Compound & Symmetry & Case & Functional & Remark & Calculated E_g [eV] & expt. \\
\hline
CdHgSe₂ & I4̄2d, No. 122 & - & LDA (VWN) & - & 0.00 & - \\
SrAsPN₄ & Cc, No. 9 & - & DFT (PBEsol) & - & 2.86 & - \\
TiSn₃S₃Se₅ & P3m1, No. 156 & +1.6% uniaxial strain along [1-100], other dimensions held & HISS & doubtful: the cells may differ in a second way, such as a distortion that only some of them made, so their differences needn't come from the stated change & 1.20 & - \\
C15 ZrCo2 & Fd-3m & +1.6% uniaxial strain along [001], other dimensions held & HISS & - & 0.00 & - \\
BaY2O4 & Fd-3m & +2.25% biaxial strain in the (110) plane & hybrid DFT (HSE06) & - & 4.73 & - \\
tetragonal scheelite BiVO₄ & - & +1% biaxial strain in the (001) plane & DD-r²SCANH & - & 3.53 & - \\
AuCu₅ & P6̄2m, No. 189 & - & HISS+SOC & - & 0.00 & - \\
InSeF & C2/m, No. 12 & - & rVV10 & - & 0.65 & - \\
GeSe₂ & P3̄m1, No. 164 & - & vdW-DF3-opt2 & - & 0.00 & GeSe2 (amorphous): optical gap 2.25 eV \\
HfNb₂RuN₄ & P3m1, No. 156 & - & hybrid DFT (HSE06) & - & 0.00 & - \\
HfV₃Si₂C₆ & P3m1, No. 156 & - & hybrid DFT (HSE06) & - & 0.00 & - \\
In₃Al₄P₇ & R3m, No. 160 & +3.6% uniaxial strain along [1-100] & HISS & - & 2.09 & - \\